First-principles data

r2SCAN+rVV10 predicts that Cs₂AuN₃ in P4/mbm, No. 127 has an E_f of -0.27 eV per atom. r2SCAN+rVV10 predicts that LuCuTe₂ in Pnma, No. 62 has an E_f of -0.95 eV per atom. r2SCAN predicts that HfTiZnB₂ in Amm2, No. 38 has an E_f of -0.75 eV per atom. PBEsol predicts that RhHg4 in Im-3m has an E_f of -0.05 eV per atom. r2SCAN+rVV10 gives KLi₂Cu₃As₂ in R-3m, No. 166 an E_f of -0.28 eV per atom. r2SCAN+D4 predicts that LiBiS2 in Fd-3m has an E_f of -0.86 eV per atom. r2SCAN predicts that Ba₂RhGe in P-6m2, No. 187 has an E_f of -0.54 eV per atom. r2SCAN+rVV10 gives KSnSb in R-3m, No. 166 an E_f of -0.43 eV per atom. r2SCAN gives BaTc₂As₂ in I4/mmm, No. 139 an E_f of -0.63 eV per atom. r2SCAN+rVV10 predicts that TiSn₆F₁₆ in C2/c, No. 15 has an E_f of -2.73 eV per atom. HSE06 predicts that Na2CO3 in C2/m has an E_f of -1.79 eV per atom. In experiments on Na2CO3 (C2/m), the formation enthalpy is -1131 kJ/mol (298 K). r2SCAN gives Ta₃In in Pm-3n, No. 223 an E_f of 0.07 eV per atom. vdW-DF3-opt2 predicts that GaOI in Pca2₁, No. 29 has an E_f of -1.27 eV per atom. PBEsol predicts that RbPt2B in P4/mmm has an E_f of -0.15 eV per atom. HSE06 gives K₂RhInH₆ in R-3m, No. 166 an E_f of -0.22 eV per atom. r2SCAN predicts that NaAgF₄ in I4/mcm, No. 140 has an E_f of -1.89 eV per atom.